Computed values

Ca-Cu-Zn compound CaCu₄Zn₄ [I4/m] / DFT (r2SCAN) / position of the reflectivity dip: 410 nm / reflectance R(λ_dip): 42 %